Compound, Symmetry, System, Theory, "Nearest-neighbour Br–Al distance, charge state -2 [Å]", "Br off-site displacement, q = -2 [Å]"
CuAu-ordered GaAlAs2, P-4m2, "Br on As's site, an ordered alloy", DD-RSH-CAM, 2.38, 1.00